Computed values

## MnMgGe (001) surface (P4/nmm), 12.9 Å film
DFT (PBEsol) results
work function Φ: 3.57 eV

## InAu₂Sb (P2₁/m)
DFT (PBE) results
volume per atom: 23.1 Å^3/atom

## hcp Tl, Sn_Tl, under -1% of biaxial strain in the (0001) plane, 1 in 36
DFT (PBE) results
mean density of states in a window of roughly ±0.4 eV centred on EF: 0.457 states/eV per atom

## Si₂CGe (Pmm2), neutral V_Ge (site 3 of 3), 32-atom cell
DFT (PBEsol) results
average outward relaxation of the first-neighbor shell around the defect: -0.416 Å
maximum displacement of a host atom from its unrelaxed position: 0.483 Å

## In3Al2GaSe6, sheet
DFT (PBEsol) results
average nearest-neighbor distance: 2.504 Å
thickness between the outermost atoms: 5.280 Å
a: 3.853 Å
lattice parameter b: 20.06 Å
mean interatomic distance between gallium and its 4 nearest neighbouring atoms: 2.519 Å
mean interatomic distance between aluminum and its 4 nearest neighbouring atoms: 2.478 Å

## ordered Zr₀.₇₅Ti₀.₂₅Ga₀.₂₅Al₀.₇₅ (Pm)
AM05 results
remark: doubtful: it includes the strain energy of another functional's geometry
ΔE_mix vs. Pmmm Ti₄GaAl₃ and Pmmm Zr₄GaAl₃: 17.75 meV atom⁻¹

## PbSnSSe, neutral S_Se in a sheet, 36-atom cell
HSE06@PBE results
remark: doubtful
ionization potential: 4.90 eV

## Ta₃SbO₁₀ (Pm)
r2SCAN meta-GGA results
theoretical largest Eg near the Fermi energy: 2.361 eV
theoretical energy gap between occupied and unoccupied states: 2.361 eV

## hexagonal Ag₂O, Cd_Ag, 1 in 18
DFT (PBEsol) results
mean density of states in a window of roughly ±0.4 eV centred on EF: 0.516 states/eV per atom

## Fe₃Re (0001) surface (P6₃/mmc), 10.0 Å film
PET-OMat-S (machine-learned potential) results
surface energy γ: 2.71 J m-2

## Al4Te2SeS (Pm), Sn substituting for Al (site 1 of 4), under +0.5% of biaxial strain in the (100) plane (on the ordered crystal's own axes), 6.25% Sn
DFT (PBE) results
a: 6.220 Å
lattice parameter b: 3.997 Å
c-axis lattice parameter: 9.571 Å
avg. dopant–NN distance (4 neighbors): 2.744 Å
lattice volume change on a per-atom basis: 1.525 %

## wurtzite MgO
HSE06 hybrid DFT results
theoretical energy gap: 5.08 eV
expt.: MgO (phase not stated): band gap = 7.8 eV (bulk value, approximate)

## ordered Al₀.₈₇₅Ga₀.₁₂₅P₀.₅As₀.₅ (Pmm2)
DFT (PBE) results
a: 7.948 Å
lattice parameter b: 7.949 Å
c-axis lattice parameter: 5.613 Å

## ZrTa2Nb3N6 (Cm), neutral Zr-on-Ta antisite (site 1 of 2), 36-atom cell, from the pure elements
AM05 results
remark: doubtful: it includes the strain energy of another functional's geometry
energy of formation: -1.06 eV

## orthorhombic ZnSiN₂ (100) surface (Pna2₁), 13.1 Å film
HSE06@PBE results
conduction band minimum below the vacuum level: 3.02 eV

## NiHfGeSi (010) surface (P2₁/m), 7.3 Å film
DFT-LDA results
mean density of states in a window of roughly ±0.2 eV centred on EF: 0.711 states/eV per atom